LDA gives the (110) facet of Pt2YBa in P4/mmm (10.1 Å thick film) (remark: doubtful) a density of states N(E) averaged over approximately EF ± 0.2 eV of 0.501 states/eV per atom. r2SCAN gives In4CuIr in Fmmm a lattice constant a of 9.342 Å, a b of 9.342 Å and a c-axis length of 11.02 Å. HSE06 gives the (010) surface of Ag2CdGeSeTe3 in Cm (13.3 Å film) a surface energy per unit area of 0.32 J m⁻². WC predicts that ordered Rb0.75K0.25Na0.5Li0.5Te in Fmm2 (remark: doubtful: it includes the strain energy of another functional's geometry) has a formation energy per atom of -1.01 eV atom⁻¹. optB86b-vdW gives a neutral As antisite on the Al site (site 4 of 6) in ordered In0.25Al0.75P0.625As0.375 in P3m1 (relative to the pure elements, supercell of 64 atoms) (remark: doubtful: it includes the strain energy of another functional's geometry) a defect formation enthalpy ΔHf of 2.39 eV. optPBE-vdW predicts that the (010) surface of Th2Al2C3 in Pnnm (17.3 Å film) has a vacuum work function of 3.38 eV. r2SCAN predicts that a neutral Ni interstitial in NiCuTe in F-43m (24-atom cell, from the pure elements) has a defect formation enthalpy ΔHf of 0.78 eV. PBEsol predicts that a neutral Si antisite on the W site in CoWZrSi2 in I-4m2 (25 atoms/cell) has a density of states N(E) averaged over approximately EF ± 0.4 eV of 0.779 states/eV per atom, a spin polarization near EF of -8.57 %, a M_tot per cell of 2.996 μB and a largest local magnetic moment (spin contribution) of 1.464 μB. PBEsol gives a C-on-N substitution in InFe7N2 in Fm-3m (1 in every 8 substituted) a substitutional energy of 0.75 eV. PET-MAD-S 1.6 (machine-learned potential) gives Zr2ScP in Cmcm a modulus of rigidity (Hill average) of 53.83 GPa, a VRH-averaged elastic modulus E of 133.8 GPa, a Poisson's ratio (Voigt–Reuss–Hill average) of 0.243, a longitudinal acoustic velocity (polycrystalline average) of 5.447 km s⁻¹, a S-wave velocity of the polycrystalline material of 3.173 km s⁻¹ and an elastic Debye temperature θD of 385.7 K. TASK predicts that YBO2Se in Cmc2_1 (remark: doubtful) has a harmonic average of the effective mass of holes over crystal directions of 0.845 m_0. r2SCAN predicts that an In-on-Zn substitution (site 3 of 4) in ordered ZnS0.875Se0.125 in P-4m2 (12.5% In-doped) has a lattice constant a of 3.875 Å, a c-axis length of 22.49 Å, an average distance from the impurity site to the 4 nearest atoms of 2.662 Å and a change in cell volume per atom of 5.812 %.